Calculated properties

## triclinic CsPb$_2$InCl$_8$ in No. 2
r²SCAN+rVV10 results
minimum indium–chlorine bond distance d$_{min}$: 2.48 Å
minimum lead–chlorine bond distance d$_{min}$: 2.74 Å
minimum cesium–chlorine bond distance d$_{min}$: 3.49 Å

## monoclinic SrSn$_6$Bi$_2$ in No. 12
r²SCAN+rVV10 results
minimum Sn–Sn interatomic distance: 2.94 Å
minimum tin–bismuth bond distance d$_{min}$: 3.02 Å
minimum strontium–tin bond distance d$_{min}$: 3.42 Å

## cubic LaY$_7$ in No. 225
DFT-r2SCAN results
minimum lanthanum–yttrium bond distance d$_{min}$: 3.64 Å
minimum Y–Y interatomic distance: 3.64 Å

## FrEuCl3 in P4/mbm
r²SCAN+rVV10 results
minimum europium–chlorine bond distance d$_{min}$: 2.81 Å
minimum francium–chlorine bond distance d$_{min}$: 3.64 Å

## tetragonal Ba$_2$Ni$_4$Ga$_3$Si in No. 115
DFT-r2SCAN results
minimum nickel–gallium bond distance d$_{min}$: 2.34 Å
minimum nickel–silicon bond distance d$_{min}$: 2.34 Å
minimum barium–nickel bond distance d$_{min}$: 3.44 Å

## tetragonal Sr$_2$Y$_2$Sn$_2$S in No. 139
DFT-r2SCAN results
minimum yttrium–sulfur bond distance d$_{min}$: 2.58 Å
minimum strontium–sulfur bond distance d$_{min}$: 3.04 Å
minimum yttrium–tin bond distance d$_{min}$: 3.34 Å

## orthorhombic Ti$_5$V in No. 38
DFT-r2SCAN results
minimum titanium–vanadium bond distance d$_{min}$: 2.72 Å
minimum Ti–Ti interatomic distance: 2.73 Å

## C22H32N12O10Zn in P-1
r²SCAN+rVV10 results
minimum oxygen–hydrogen bond distance d$_{min}$: 0.98 Å
minimum carbon–hydrogen bond distance d$_{min}$: 1.08 Å
minimum carbon–oxygen bond distance d$_{min}$: 1.23 Å
minimum N–N interatomic distance: 1.31 Å
minimum carbon–nitrogen bond distance d$_{min}$: 1.33 Å
minimum C–C interatomic distance: 1.38 Å

## Fe2VS3 in P21/m
r²SCAN+rVV10 results
minimum iron–sulfur bond distance d$_{min}$: 2.24 Å
minimum vanadium–sulfur bond distance d$_{min}$: 2.37 Å

## trigonal manganese disulfide (MnS$_2$) in No. 164
r²SCAN+rVV10 results
minimum manganese–sulfur bond distance d$_{min}$: 2.33 Å

## rhombohedral Sr$_2$Ni$_2$Cu in No. 166
r²SCAN+rVV10 results
minimum nickel–copper bond distance d$_{min}$: 2.39 Å
minimum strontium–nickel bond distance d$_{min}$: 2.74 Å

## FrRb2At3 in P-3m1
r²SCAN+rVV10 results
minimum rubidium–astatine bond distance d$_{min}$: 3.75 Å
minimum francium–astatine bond distance d$_{min}$: 3.96 Å

## orthorhombic KNaSnS$_3$ in No. 63
r²SCAN+rVV10 results
minimum tin–sulfur bond distance d$_{min}$: 2.33 Å
minimum sodium–sulfur bond distance d$_{min}$: 2.88 Å
minimum potassium–sulfur bond distance d$_{min}$: 3.25 Å

## orthorhombic YCuSn in No. 62
DFT-r2SCAN results
minimum copper–tin bond distance d$_{min}$: 2.63 Å
minimum yttrium–copper bond distance d$_{min}$: 3.04 Å

## monoclinic MoCrAs$_4$ in No. 8
DFT-r2SCAN results
minimum As–As interatomic distance: 2.43 Å
minimum chromium–arsenic bond distance d$_{min}$: 2.50 Å
minimum molybdenum–arsenic bond distance d$_{min}$: 2.59 Å

## CaNiCoF6 in P42nm
r²SCAN+U results
minimum nickel–fluorine bond distance d$_{min}$: 2.02 Å
minimum cobalt–fluorine bond distance d$_{min}$: 2.04 Å
minimum calcium–fluorine bond distance d$_{min}$: 2.20 Å